{"formula": "AlP", "sg": "F-43m, no. 216", "case": "pure shear stress on the (111) plane in the [1-10] direction", "xc": "DFT (r2SCAN)", "Al-P bond length (most elongated bond of this type) under a shear strain of 0% [angstrom]": 2.370, "Al-P bond length (most elongated bond of this type) under a shear strain of 1.4% [angstrom]": 2.370, "Al-P bond length (most elongated bond of this type) under a shear strain of 3.5% [angstrom]": 2.371, "Al-P bond length (most elongated bond of this type) under a shear strain of 7% [angstrom]": 2.374, "Al-P bond length (most elongated bond of this type) under a shear strain of 10.5% [angstrom]": 2.379, "Al-P bond length (most elongated bond of this type) under a shear strain of 14% [angstrom]": 2.385}